| Formula | Space group | System | Theory | Calculated largest energy gap near the Fermi level [eV] | Calculated occupied-unoccupied gap [eV] |
|---|---|---|---|---|---|
| CsHIF7 | P-1, triclinic | - | HSE06 | 6.635 | 6.635 |
| ordered Ge0.25Si0.75 | P31m, trigonal | neutral Li_{i}, periodic cell with 72 atoms | PBEsol | 0.284 | 0.000 |